Computed values

formula	symmetry	case	method	computed VBM–CBM gap [eV]	measured
chalcopyrite-type CuPN2	-	-	HSE	3.27	-
ZnF2	Pbcn	-	GW (G0W0 from r2SCAN)	8.06	ZnF2 (P42/mnm): band gap 7.0 eV
Y2CBr2	R-3m	start: r²SCAN	GW (G0W0 from r2SCAN)	1.82	-
titanium nickel hydride Ti4NiH5	Imm2	-	GGA-PBEsol	0.00	-
Rb(AsF3)(BF4)	P-1	-	HSE	7.73	-
IrCuSnSb	P3m1	-	r²SCAN	0.00	-
MoPt2-type VPt2	Immm	-	r²SCAN	0.00	-
barium rhenium oxide Ba16Re6O37	C2/m	-	HSE	2.58	-
manganese tin sulfide Mn2SnS4	Cmmm	-	HSE	1.35	-
Zn2SbI	I-42d	-	DD-r2SCANH with spin-orbit coupling	2.16	-
InOCl	Pmmn	-	rev-vdW-DF2	2.33	-
aluminum iodide AlI3	Pnma	-	r2SCAN+rVV10	3.38	-
intermetallic Pd2Hg	Cmmm	-	r2SCAN+rVV10	0.00	-
gallium chromium sulfide Ga2CrS4	C2/m	-	HSE	0.88	-
cesium sodium lithium chloride CsNaLi3Cl5	Pm	-	HSE	6.49	-
AgSbP2Se6	R-3	-	G0W0 with spin-orbit coupling	1.98	-